Calculated properties

When Ru on Ti's site in tetragonal SrTiO3 [I4/mcm] (net spin 3 μB at charge +1 and 2 μB at charge 0) is calculated with HSE06 + one-dimensional multiphonon theory (remark: the carrier changes its orbital on the way; depends on the cell's size; may include a distortion of the host itself; depends on where the coupling is taken; such values missed their lab check badly, and real capture can be far faster), the direct multiphonon hole capture cross-section at room temperature, charge state 0 is 3.6e-19 cm², the direct multiphonon hole capture cross-section at 150 K, charge state 0 is 2.4e-19 cm², the direct multiphonon hole capture cross-section at 450 K, charge state 0 is 7.3e-19 cm², the hole capture coefficient Cp at room temperature by direct multiphonon capture, initial charge state 0 is 2.3e-12 cm³/s and the Ea of the hole-capture cross-section σp(T) around 300 K (initial charge state q = 0) is 0.03 eV. We ran HSE06 hybrid DFT on the Ga–Al complex (Ga_Si–Al_Si) in α-quartz silicon dioxide (charge -1, spin 1/2, about C1 symmetry, nucleus: O with 1 Si at 1.58 Å and 1 Al at 1.71 Å, 2.71 Å from the atom with the most spin) and found that its oxygen-17 hyperfine interaction tensor eigenvalue closest to zero is -2.04 MHz, its oxygen-17 hyperfine interaction tensor eigenvalue with the middle absolute value is -2.26 MHz, its largest-magnitude principal value of the ¹⁷O hyperfine tensor is -21.4 MHz and its A_iso^core(¹⁷O) is 5.06 MHz. When gaseous MnH(CO)5 (name: pentacarbonylhydridomanganese) is calculated with binary-encounter-Bethe (BEB) theory on G0W0 levels//ωB97X-D3(BJ) (remark: not checked against measurements), the peak electron-impact total ionization cross section (TICS) is 19.0 Å² and the electron energy at the peak of the ionisation cross section is 96 eV. When a surface Pd atom (bonded to H and 9 Pd; level with the adsorbate-free surface's top heavy atom; one of 6 alike) beside reacted GeH4 (split into GeH (on Pd) and 3 × H (on Pd)) on pristine palladium (111) substrate (surface coverage 0.95 nm⁻²) is calculated with PBEsol ΔSCF on r²SCAN+rVV10 geometries (remark: its lab check passed, but had no case like this; other products may be lower), the Pd 3d5/2 core-level binding energy relative to EF (calibrated against one experimental peak) is 335.05 eV and the ΔEB(Pd 3d5/2) relative to the substrate line is -0.03 eV. We ran r2SCAN meta-GGA on an O atom (bonded to 3 In and 1 Zn; 2.68 Å from the defect) at interstitial H (charge +1; as a hydroxyl; nearest metals Zn at 2.5 Å, In at 2.6 Å, In at 2.7 Å, In at 2.9 Å and In at 3.1 Å) in a-InZnO (In:Zn = 5:1) (remark: not checked against measurements; a learned potential made the glass; without the cell's charged background, about 0.2 eV higher per unit of positive charge; with the core hole its sign may differ) and found that its O 1s binding energy shift in the initial-state approximation, relative to the O mean in the pristine film is 0.12 eV and its initial-state O 1s core-level shift (CLS) from the same atom's binding energy in the pristine structure is 0.00 eV. We ran ωB97M-V/SMD//B3LYP-D4 with 12 explicit outer waters on aqueous [ReO2(C6H6O7)(OH)(H2O)] (octahedral, singlet, ligand bound by 1 alcohol O and 1 carboxyl O, protonated at carboxyl O ×2; ligand, in any protonation state: citrate) (remark: a species may have a lower form) and found that its total intrinsic atomic orbital (IAO) charge on the outer waters is 0.30 e. We ran r²SCAN-D4//ωB97X-D3(BJ) on the reactant complex of the gas-phase abstraction Cu(P(CH3)3)Cp + Cl → Cu(P(CH2)(CH3)2)Cp + HCl (in the doublet electronic state) (remark: not checked against measurements) and found that its relative enthalpy ΔH at 298 K (isolated reactants taken as zero) is -248.3 kJ mol⁻¹. We ran binary-encounter-Bethe (BEB) theory on G0W0 levels//ωB97X-D3(BJ) on gaseous Ru(OMe)3 (name: trimethoxoruthenium) (remark: not checked against measurements) and found that its peak electron-impact total ionization cross section (TICS) is 21.5 Å² and its electron energy at the peak of the ionisation cross section is 80 eV. We ran rev-vdW-DF2 on r²SCAN+rVV10 geometries on the reaction Zn-O + H2O → Zn-OH + H-O of one molecule with one Zn-O bond in amorphous ZnSnO3 (at one 2.06 Å bond picked as typical, with the attacked Zn bonded to 4 O, and the leaving O to 3 Zn and 1 Sn at angles of 86°, 109° and 118° to the bond) (remark: barely checked against measurements; a learned potential made the glass; other bonds change too; probably about 0.2 eV too low, to judge by coupled cluster on molecules; the search is unsure in glasses with a metal; includes the molecule's move from another atom, where it may react more easily) and found that its Ea (from the molecule's lowest state next to the bond) is 0.27 eV. We ran LAK on r²SCAN geometries on an O atom (bonded to 4 In; 3.87 Å from the defect) at interstitial H (charge -1; as H on metal; nearest metals In at 2.0 Å, In at 2.1 Å, In at 2.1 Å, In at 2.4 Å and In at 4.0 Å) in a-InGaO (In:Ga = 3:1) (remark: such values missed their lab check; a learned potential made the glass; usually not the lowest form at this charge) and found that its oxygen-17 quadrupolar coupling C_Q is 1.48 MHz. We ran r²SCAN+rVV10//rev-vdW-DF2 on CH₃CHOH adsorbed on the (110) face of molybdenum with an existing adlayer of 2.3 EtCp/nm² (supercell area of 1.75 nm²) (remark: the same calculation in rev-vdW-DF2 missed its lab check on clean surfaces; the clean surface's cell may differ in width) and found that its change in adsorption energy relative to the clean surface (positive = weaker binding) is 0.41 eV. When a substrate-free Hf₀.₅Zr₀.₅O₂ film 5 cation layers thick, cut parallel to the (111) plane of the non-polar Pbcn crystal (indexed using lattice parameters 4.9, 5.7 and 5.2 Å, alternating planes of hafnium and zirconium, uptake of 1 HF per 48 Å² cell on each face) is calculated with r²SCAN on r²SCAN+rVV10 geometries (remark: not checked against measurements; the bare film is only metastable; it may have no barrier to the lower form; only metastable), the adsorption energy per HF relative to the bare film (negative if favorable) is -2.512 eV. We ran RPBE on rescaled rev-vdW-DF2 geometries on Co/Si-terminated CoSi₂(110) with O in a subsurface interstitial position (1.2 × 10¹⁴ O atoms/cm², most stable position in the 2.15–4.3 Å depth range) (remark: the same calculation in rev-vdW-DF2 missed its lab check on pure metals) and found that its energy of absorption of oxygen with respect to gaseous H₂O minus H₂ (negative when exothermic) is 1.65 eV and its energy relative to the O adatom is 2.60 eV. We ran HSE06 on r²SCAN geometries on substitutional S on the C site at the C-core 90° Shockley partial in carborundum [F-43m] (Burgers vector 1/6⟨112⟩, line along ⟨110⟩, glide plane (111), core structure: glide set, with the double-period reconstruction, one defect per 12.3 Å of line) (remark: the same calculation in r2SCAN missed its lab check in Si) and found that its binding energy to the dislocation (positive = attractive) at a Fermi level 0.55 eV above the VBM is 0.91 eV and its binding energy to the dislocation (positive = attractive) at a Fermi level 2.23 eV above the VBM is 2.14 eV. We ran PBEsol on HSE06 geometries on the Al–Al complex (Al_La–Al_La) in hexagonal lanthanum(III) oxide [P-3m1] (charge +1, spin 1/2, about C1 symmetry, nucleus: La with 7 O at 2.35 to 2.88 Å, 2.75 Å from the atom with the most spin, mean of 2 alike) and found that its net spin within the atom's Voronoi cell is -0.005 electrons. When an N atom (in C4H12HfN2; bonded to 2 C and Hf, and to Ti of the surface) of the adsorbed product of the step Hf(NMe2)3* → Hf(NMe2)2* + NMe2* (earlier: Hf(NMe2)4 dissociates at its bond to NMe2) on clean TiN(100) (surface coverage 0.86 nm⁻²) is calculated with PBEsol ΔSCF on r²SCAN+rVV10 geometries (remark: not checked against measurements; the program warned about the relaxation's electronic state; the product may have lower forms), the BE(N 1s) + Φ(adsorbate-free surface) − BE(N 1s, N bonded to 2 C and Hf in Hf(NMe2)4 gas) is -1.22 eV. When the 180° domain wall parallel to (10-10) in CuI (wurtzite, P6_3mc) (zigzag-type domain wall, IDB* configuration, strained biaxially by +3% transverse to the polar axis) is calculated with HSE06 on r²SCAN+rVV10 geometries (remark: not checked against measurements; the functionals may have ended in unlike forms of the wall), the σDW is 91.4 mJ/m². We ran r²SCAN+rVV10//rev-vdW-DF2 on the dissociation of adsorbed HCOOH into adsorbed CHOH and O on Ir(111) at an EtCp precoverage of 1.2 nm⁻² (supercell area of 1.61 nm²) (remark: the same calculation in rev-vdW-DF2 missed its lab check on clean surfaces' barriers) and found that its activation energy from the adsorbed reactant is 0.76 eV and its Ea,rev (from separately adsorbed products) is 0.61 eV. We ran CCSD(T)//ωB97X-D3(BJ) on the gas-phase ion-pair formation e⁻ + GaCl2(NMe3) → GaCl(NMe3)⁺ + Cl⁻ + e⁻ (remark: not checked against measurements) and found that its thermochemical threshold at 0 K is 6.83 eV. We ran r2SCAN meta-GGA on an O atom (bonded to 4 In; 3.98 Å from the defect) at an O vacancy holding one H (charge +1; as H on metal; the missing O was bonded to 4 In; nearest metals In at 2.1 Å, In at 2.1 Å, In at 2.4 Å, In at 2.5 Å and In at 3.5 Å) in In₂O₃ (amorphous) (remark: not checked against measurements; a learned potential made the glass; without the cell's charged background, about 0.2 eV higher per unit of positive charge; with the core hole its sign may differ) and found that its O 1s binding energy shift in the initial-state approximation, relative to the O mean in the pristine film is 0.07 eV and its initial-state O 1s core-level shift (CLS) from the same atom's binding energy in the pristine structure is 0.02 eV. We ran RPBE//rev-vdW-DF2 on the reaction Rh(EtCp)(cod)* → Rh(cyclo[CH2CH2CHCHCH2CHCHCH])(EtCp)* + H* on Rh(211) precovered with 1.1 (EtCp) per nm² (1.78 nm² cell, cod: 1,5-cyclooctadiene) (remark: an adsorbate's ring lies on the surface, and has nearly left its metal; the reactant is unbound in this method, so this means little) and found that its activation energy from the adsorbed reactant is 1.78 eV. We ran r²SCAN+rVV10 on a C atom occupying a S lattice site (C_S) in stibnite antimony(III) sulfide (4c site, 3-fold coordinated by antimony, average site–Sb distance 2.72 Å) and found that its minimum C–S interatomic distance in charge state +6 is 1.63 Å, its off-centre displacement of the C atom at charge +6 is 2.75 Å, its minimum C–S interatomic distance in charge state +2 is 1.78 Å, its off-centre displacement of the C atom at charge +2 is 2.89 Å, its minimum C–Sb interatomic distance in charge state -2 is 2.19 Å and its off-centre displacement of the C atom at charge -2 is 0.43 Å. When the band of the antisymmetric C-H stretch of CH3 bonded to N (the higher in wavenumber of 2 such; 2 modes per cell) at the reacting site after the step SiMe3(NMe2) → SiMe3* + NMe2* on bare GaAs(110) (1.4 nm² surface cell) is calculated with DFT (PBEsol) (remark: the product may have lower forms), the bond length averaged over the stretching bonds is 1.106 Å. When a surface Co atom (bonded to H and 9 Co; level with the adsorbate-free surface's top heavy atom; one of 6 alike) beside the adsorbed product of the step SiH2* → SiH* + H* (earlier: SiH4 dissociates at its bond to H, then the fragment gives H to the face) on pristine cobalt (0001) substrate (surface coverage 1.19 nm⁻²) is calculated with r²SCAN on r²SCAN+rVV10 geometries (remark: the product may have lower forms), the ground-state Bader charge of Co is 0.07 e, the Bader charge on Co in the core-hole state, including the charge of the hole is -0.05 e, the ground-state μ_spin(Co) is 1.85 Bohr magnetons and the Co atomic spin moment (core-hole state) is 0.48 Bohr magnetons. We ran r²SCAN+rVV10 on r²SCAN geometries on iridium interstitial in amorphous Y₂O₃ (charge state +1, averaged over cells) (remark: not checked against measurements; a learned potential made the glass; a lower path may be missing) and found that its migration barrier over 10 Å from the lowest-energy site is 3.95 eV. We ran rev-vdW-DF2 on r²SCAN+rVV10 geometries on the reaction Si-C + CH3OH → Si-OCH3 + H-C of one molecule with one Si-C bond in amorphous Si₄₂C₁₀O₆₄ cell representing H-free SiOC with 9 at.% C (for a single site chosen for its low-energy transition state, bond length 2.05 Å, the Si under attack bound to 2 O and 2 C and the departing C to 4 Si, Si–C–Si angles to the bond 100°, 101° and 113°) (remark: barely checked against measurements; the glass is a bond-switching model; probably about 0.2 eV too low, to judge by coupled cluster on molecules) and found that its transition-state energy relative to the gas-phase molecule and pristine glass is 0.30 eV and its Ea (from the molecule's lowest state next to the bond) is 0.81 eV. When a lone Ti atom adsorbed on Cu(110) with both in-plane lattice constants expanded by 1.5% is calculated with r²SCAN+rVV10 (remark: the adatom is metastable, as it's lower once it enters or rearranges the surface), the energy change on exchange with a surface atom is -0.275 eV. When Cu on Ga's site in zinc-blende GaP [F-43m] (charge 0, spin 1, about C3v symmetry, nucleus: Cu with 4 P at 2.27 to 2.32 Å, part of the defect and with the most spin) is calculated with DD-PBE0 on HSE06 geometries (remark: transition-metal guests' couplings missed their lab check; sensitive to the k-mesh; rough, as it's sensitive to the k-mesh; the orbital term is left out, and may be large), the ⁶³Cu anisotropic hyperfine constant b (A∥ = a + 2b) is -28.3 MHz. We ran DFT (PBEsol) on the [11-2]-oriented open step edge on the (111) face of nickel disilicide (CaF2 type, unreconstructed, intact Si-Ni-Si terrace layer, step height 1 layer, vicinal plane (597), terrace width 13.3 Å, 3rd lowest-energy edge (PBEsol, midpoint μ), min. CN = 4 at Ni, ΔN_Si = −1 per period vs. bulk + terraces) (remark: rough, as it depends on the slab's thickness; such dipoles came out smaller than the few measured ones) and found that its step dipole moment per repeat unit (positive when it reduces the work function) is -0.036 D. When a C dangling bond (backed by three Si, a C adatom over a second-layer C) near the interface of SiO2 on the polar faces of 4H-SiC (0.5 Å into the amorphous SiO2 from interface 1, the Si face, (0001), of 4H-SiC against SiO2, total charge +1, reaction: among the atoms of C-H + H in a bond of the channel, a step that breaks C-H, Si-C and Si-H and forms C-Si and C-H) is calculated with HISS (remark: one path at one site in one model; the same calculation in HSE06 missed its lab check), the reaction energy, ΔE is -2.62 eV. We ran r²SCAN on HSE06 geometries on Ni on Si's site in zinc-blende SiGe [F-43m] (an ordered alloy, charge +1, spin 1/2, about C3v symmetry, nucleus: Si with 4 Ge at 2.40 to 2.41 Å, 3.91 Å from the atom with the most spin, mean of 3 alike) (remark: sensitive to the k-mesh; rough, as it's sensitive to the k-mesh; the isotropic part lacks core polarization) and found that its isotropic hyperfine interaction with the ²⁹Si nucleus is -7.94 MHz and its axial component b of the ²⁹Si hyperfine tensor (A∥ = a + 2b) is -1.86 MHz. When the product complex of the vapor-phase ligand redistribution CoCl₂ + AlH(CH₃)₂ → CoHCl + Al(CH₃)₂Cl (quartet electronic state) is calculated with ωB97M-V//ωB97X-D3(BJ) (remark: not checked against measurements), the relative enthalpy ΔH at 298 K (isolated reactants taken as zero) is -163.1 kJ mol⁻¹.